First-principles data

Task: estimate the DFT-r2SCAN result for LaEuPt2Ge4 (space group Amm2, no. 38).
Answer: average La Bader charge 1.59 e, average Eu Bader charge 1.41 e, average Pt Bader charge -1.26 e and average Ge Bader charge -0.12 e

Q: What does DFT-r2SCAN give for Y2Ga3Ge (space group Pmm2, no. 25)?
A: The average Y Bader charge is 1.61 e, the average Ga Bader charge is -0.69 e and the average Ge Bader charge is -1.15 e.